| Crystal | Case | Theory | Remark | Result |
|---|---|---|---|---|
| perovskite (SrTiO3)_4 containing 1 substitutional Cd at Sr positions | stress-free, space group Cm, pseudocubic axes a ≤ b ≤ c | r2SCAN+rVV10 | not checked against measurements; functionals disagree on how polar it is; omits the quantum motion that keeps real SrTiO3 non-polar; includes local shifts around the defects | mean polar displacement of Ti along a 0.000 Å; mean polar displacement of Ti along b 0.043 Å; mean polar displacement of Ti along c 0.051 Å |
| (Mg, H) co-doped anatase TiO2 (1 Mg_Ti + 2 H_i in 16 f.u.) | most stable configuration found, fully relaxed cell, P1 symmetry, ideal anatase axes with a ≤ b | DFT (LDA) | not checked against measurements; includes local shifts around the defects | mean polar displacement of Ti along a 0.015 Å; mean polar displacement of Ti along b 0.003 Å; mean polar displacement of Ti along c 0.002 Å; ionic polarization from formal charges 2.0 μC/cm² |
| (Sc, Sb) co-doped anatase TiO2 (1 Sc_Ti + 1 Sb_Ti in 8 f.u.) | most stable of the configurations considered, cell and ions relaxed without stress, Cm (No. 8), a ≤ b along the ideal anatase axes | DFT (LDA) | not checked against measurements; includes local shifts around the defects | mean polar displacement of Ti along a 0.000 Å; mean polar displacement of Ti along b 0.003 Å; mean polar displacement of Ti along c 0.012 Å |
| TiO2:Al,Mo (rutile, 2 Al_Ti + 1 Mo_Ti in 8 f.u.) | most stable configuration found, fully relaxed cell, orthorhombic Imm2, parent rutile axes with a ≤ b | r2SCAN+rVV10 | not checked against measurements; undoped rutile TiO2 comes out much too soft; includes local shifts around the defects | mean polar displacement of Ti along a 0.014 Å; mean polar displacement of Ti along b 0.014 Å; mean polar displacement of Ti along c 0.000 Å |